First-principles data

Formula & Symmetry & Functional & Remark & Result \\
\hline
XeF$_{3}$ & P2$_{1}$/c & r2SCAN+rVV10 & - & volume 17.7 Å³/atom \\
HfSiTe$_{4}$ & Cmc2$_{1}$ & r2SCAN+rVV10 & - & shear elastic modulus 21.8 GPa; Young modulus 52.8 GPa; Poisson coefficient 0.21; density ρ 6.84 g/cc; hydrostatic bulk modulus 26.9 GPa; universal anisotropy 1.1 \\
Sr$_{2}$Au$_{4}$SnSi$_{3}$ & P$\bar{4}$m2 & r²SCAN & - & interband contribution to ε$_{2}$ at 0.5 eV 70; interband contribution to ε$_{2}$ at 0.75 eV 26; interband contribution to ε$_{2}$ at 1 eV 15; interband contribution to ε$_{2}$ at 1.25 eV 15; interband contribution to ε$_{2}$ at 1.5 eV 19; interband contribution to ε$_{2}$ at 2 eV 11 \\
Sc$_{3}$Co$_{2}$In$_{3}$ & Immm & r²SCAN & metallic, and in good metals electrons carry most of the heat & Pugh's ratio B/G 1.57; compressional wave velocity 4.82 km/s; transverse speed of sound 2.83 km/s; mean sound speed 3.14 km/s; T$_{Debye}$ 350 K; minimum lattice thermal conductivity κ$_{min}$ 0.82 W/mK \\